## diffusion of the Ti vacancy along the Σ5 (310)[001] symmetric tilt grain boundary in rock-salt TiN
RPBE results
remark: not checked against measurements
point-defect segregation energy from bulk TiN (negative if exothermic): -0.28 eV